[HSE06//r2SCAN+rVV10] 1L-MoS2 after adsorption of 8.6 H/nm², periodic surface cell, 1.40 nm² in area (remark: a rebuilt layer, which a real surface needn't reach): valence band edge of the slab, referenced to the vacuum level = -5.15 eV, LUMO level of the slab relative to vacuum = -4.37 eV
[r2SCAN+rVV10] OH-terminated amorphous Al2O3 (7.2 OH nm⁻²), inhibitor layer of methoxytrimethylsilane (bound by SiMe3(OMe) + H* → SiC3H9* + CH4O), inhibitor coverage 0.9 nm⁻² (molecules), 1.11 nm² cell (remark: one patch of a glass that a learned potential made; sensitive to the site; the slab has a lower form; this layer may not form): energy of the highest occupied electronic state of the slab with respect to the vacuum level = -6.45 eV, slab CBM vs. vacuum = -2.31 eV
[r2SCAN+rVV10] bare Si(001)-2×1, reaction NH3(g) → NH2* + H* (dissociative adsorption) at facing atoms of two dimer rows (bare Si and bare Si), simulation box cross-sectional area: 2.36 nm2 (remark: its k-points omit Γ, so the gap may be too wide): E_HOMO − E_vac of the slab before the reaction step = -5.35 eV, vacuum-aligned lowest empty level of the slab before the surface reaction = -4.77 eV
[HSE06//r2SCAN+rVV10] amorphous HfO2 with 6.7 OH per nm², after replacing 6.7 OH per nm² by Cl, 1.20 nm² cell (remark: a rebuilt layer, which a real surface needn't reach; one patch of a glass that a learned potential made): valence band edge of the slab, referenced to the vacuum level = -8.53 eV, LUMO level of the slab relative to vacuum = -3.28 eV
[r2SCAN+rVV10] OH-terminated amorphous SiO2 (4.1 OH nm⁻²), full inhibitor layer of (diethylamino)trimethylsilane (bound by SiMe3(NEt2) + H* → SiC3H9* + C4H11N), inhibitor coverage 2.8 nm⁻² (molecules), 1.45 nm² cell (remark: one patch of a glass that a learned potential made; the slab has a lower form): energy of the highest occupied electronic state of the slab with respect to the vacuum level = -6.93 eV, slab CBM vs. vacuum = -1.23 eV
[r2SCAN+rVV10] a-MoO3 surface (4.1 OH nm⁻²) representing the native oxide of molybdenum, full inhibitor layer of butanethiol (bound by BuSH + OH* → C4H9S* + H2O), inhibitor coverage 4.1 nm⁻² (molecules), 1.46 nm² cell (remark: one patch of a glass that a learned potential made; the full layer is unfavourable at 200 °C and 100 Pa; this layer may not form): energy of the highest occupied electronic state of the slab with respect to the vacuum level = -5.72 eV, slab CBM vs. vacuum = -4.53 eV
[r2SCAN+rVV10] HfF4(100), 1.52 nm² cell: valence band edge of the slab, referenced to the vacuum level = -10.83 eV, LUMO level of the slab relative to vacuum = -4.78 eV
[r2SCAN+rVV10] Si(001)-(2×1):H, neutral Sn atom on Si's site, simulation box cross-sectional area: 2.36 nm2 (remark: its k-points omit Γ, so the gap may be too wide): highest occupied level of the slab (with Sn in the sixth atomic layer, relative to vacuum) = -5.01 eV, lowest unoccupied level of the slab (with Sn in the sixth atomic layer, relative to vacuum) = -3.66 eV, highest occupied level of the slab (with Sn in the ninth atomic layer, relative to vacuum) = -5.01 eV, lowest unoccupied level of the slab (with Sn in the ninth atomic layer, relative to vacuum) = -3.66 eV
[r2SCAN+rVV10] H-covered diamond(111), neutral Ge atom on C's site, simulation box cross-sectional area: 0.88 nm2 (remark: its k-points omit Γ, so the gap may be too wide): highest occupied level of the slab (with Ge in the eighth atomic layer, relative to vacuum) = -3.58 eV, lowest unoccupied level of the slab (with Ge in the eighth atomic layer, relative to vacuum) = -0.59 eV
[r2SCAN+rVV10] amorphous InGaZnO4 surface with 6.9 OH groups per square nanometer, reaction O-H* + BCl3 → O-BCl2* + HCl (first ligand exchange), simulation box cross-sectional area: 1.16 nm2 (remark: one patch of a glass that a learned potential made; other bonds change too): slab HOMO energy vs. vacuum after reaction (any gas-phase product removed) = -5.99 eV, slab LUMO energy relative to vacuum after the reaction step (any gaseous product removed) = -4.12 eV, μ_after − μ_before for the surface in this step (per cell, outward component, without any gaseous product) = -0.08 e Å
[r2SCAN+rVV10] amorphous Si3N4 with 4.3 NH2 and 4.3 NH per nm², etch step (*N)3Si(NH2) + HCl(g) → (*N)3SiCl + NH3(g) (HCl replacing NH2), at the Si that starts bonded to N at 1.72, N at 1.75, N at 1.77 and N at 1.77 Å, whose 1.72 Å bond breaks, 1.16 nm² cell (remark: one patch of a glass that a learned potential made; one site of one small amorphous model; the surface is metastable, as it has a lower form): E_HOMO − E_vac of the slab before reaction = -4.52 eV, LUMO level of the slab before the etch step (E_vac = 0) = -0.78 eV
[r2SCAN+rVV10] amorphous Si2N2O surface with 1.7 NH2/nm², 3.4 OH/nm² and 3.4 NH/nm², etch step (*N)(*O)2Si(NH2) + HF(g) + H2O(g) → (*N)(*O)2SiF + H2O(g) + NH3(g) (HF replacing NH2, with H2O as the proton's relay), at the silicon atom that originally has 1.63 and 1.64 Å Si-O bonds and 1.71 and 1.72 Å Si-N bonds, losing the 1.71 Å bond, 1.18 nm² per cell (remark: its edge-sharing tetrahedra may be unusually reactive; one patch of a glass that a learned potential made; one site of one small amorphous model; the surface is metastable, as it has a lower form): slab HOMO energy vs. vacuum after reaction, with any gas-phase product removed = -6.01 eV, lowest unoccupied energy level of the slab relative to vacuum after the reaction step and removal of any gaseous product = -1.53 eV, outward dipole difference per cell, μ_final − μ_initial, between the surfaces after and before the step, with any gaseous product desorbed = -0.28 e Å